Calculations on a Pb-on-Ga substitution ($\mathrm{Pb_{Ga}}$) in rhombohedral Ti$_{3}$GaC in R$\bar{3}$m, no. 166 (1-in-7 replacement) with LDA yield a near-Fermi-level density of states (DOS, window half-width ≈ 0.4 eV) of 0.726 states/eV per atom. Calculations on the (11-20) surface of SrPdSb in P-6m2 (11.3 Å film) with TASK yield a vacuum work function of 3.50 eV. Calculations on a (100)-cut slab of W$_{2}$RuNi (film thickness ca. 8 Å, Miller indices {110} referred to the underlying tetragonal lattice) with vdW-DF-cx yield a near-Fermi-level density of states (DOS, window half-width ≈ 0.2 eV) of 0.820 states/eV per atom. With r2SCAN, we obtain for the (010) surface of orthorhombic Rb$_{2}$AgTaS$_{4}$ in Fddd, no. 70 (d$_{slab}$ = 6.8 Å) a CBM depth below vacuum of 2.22 eV. Calculations on hexagonal La$_{6}$Pt$_{4}$NiAuIn$_{6}$ in P$\bar{6}$2m, no. 189 with r²SCAN+rVV10 yield a ΔH$_{f}$ of -0.97 eV atom⁻¹. Calculations on a neutral vacancy on the Ru sublattice ($\mathrm{V_{Ru}}$) in tetragonal LaRuIn$_{5}$ in P4/mmm, no. 123 (28-atom supercell) with HSE06 yield a near-Fermi-level density of states (DOS, window half-width ≈ 0.4 eV) of 0.319 states/eV per atom. With PBEsol, we obtain for the (100) surface of tetragonal Nb$_{3}$Ge$_{2}$ in P4/mbm, no. 127 (d$_{slab}$ = 3.4 Å) a near-Fermi-level density of states (DOS, window half-width ≈ 0.2 eV) of 1.073 states/eV per atom. Calculations on the (110) surface of tetragonal molybdenum dioxide (d$_{slab}$ = 6.5 Å) with HSE06 yield a near-Fermi-level density of states (DOS, window half-width ≈ 0.2 eV) of 0.072 states/eV per atom, a spin polarization near E$_{F}$ of 100 % and a maximum spin magnetic moment on a single atom of 1.316 μ_B. With HSE06+D3(BJ), we obtain for a sheet of WMo2ReSe8 in Pm (3 layers) a calculated band-gap energy of 0.00 eV. Calculations on an Ag-on-Mg substitution ($\mathrm{Ag_{Mg}}$) in tetragonal MgZr$_{3}$Ti$_{2}$ in P4/mmm, no. 123 (1-in-4 replacement) with HSE06 (remark: doubtful: it includes the strain energy of another functional's geometry) yield a substitution energy of 0.04 eV. With SOGGA, we obtain for a Mn-on-Cd substitution ($\mathrm{Mn_{Cd}}$) (site 1 of 2) in rhombohedral Mg$_{2}$BeCdS$_{4}$ in R3m, no. 160 (1-in-6 replacement) (remark: doubtful: it includes the strain energy of another functional's geometry) a substitution energy of 0.18 eV. Calculations on neutral antisite Ga on the In sublattice ($\mathrm{Ga_{In}}$) (site 3 of 3) in orthorhombic In$_{3}$Ga$_{5}$Sb$_{8}$ in Pmm2, no. 25 (32-atom supercell, elemental reference states) with SG4 yield a defect formation energy of -0.18 eV.